First-principles data

## PdSn3 in Cmcm
DFT (r2SCAN) results
D(EF): 0.43 per eV per atom

## tetragonal LaAu2GaAl in P4/nmm
DFT (r2SCAN) results
CIE L*: 80
CIE 1976 a* coordinate: -3
CIELAB b*: 8
CIELAB chroma: 9

## monoclinic C4H8N10O4 in P2_1/c
r²SCAN+rVV10 results
average QTAIM charge of C: 1.74 e
average QTAIM charge of H: 0.55 e
average QTAIM charge of O: -1.27 e
average QTAIM charge of N: -0.63 e

## orthorhombic BaEr2Se4 in Pnma
r²SCAN+rVV10 results
density-of-states mass of conduction electrons: 0.53 m₀
effective density of states in the conduction band at 300 K: 9.6e+18 cm^-3
energy of the next conduction band above the lowest one: 0.27 eV
valence-band hole effective mass: 0.71 m₀
DOS effective mass m*_DOS (holes): 1.1 m₀
NV (300 K): 2.9e+19 cm^-3

## monoclinic Ba2Ag2Zn3 in C2/m
DFT (r2SCAN) results
elastic stiffness constant C46: 1.7 GPa

## monoclinic BaSn2Cl6 in C2/m
hybrid DFT (HSE06) results
calculated Eg^dir: 4.00 eV
bandgap calculated with spin–orbit coupling (SOC): 3.92 eV
calculated min. direct gap (incl. SOC): 3.94 eV

## rhombohedral RbK2Al3F12 in R-3m
DFT (r2SCAN) results
rubidium electric field gradient (Vzz): 3.41 ×10²¹ V/m²
asymmetry parameter η of the Rb EFG tensor: 0.00
absolute value of the nuclear quadrupole coupling constant of rubidium: 11.0 MHz
highest NQR transition frequency for Rb: 5.51 MHz
potassium electric field gradient (Vzz): -1.91 ×10²¹ V/m²
asymmetry parameter η of the K EFG tensor: 0.00

## trigonal SrScZn2Ga2 in P-3m1
DFT (r2SCAN) results
gallium 4p occupation number per atom: 3.3
DOS-weighted average of E − EF over occupied Ga 4p states: -2.31 eV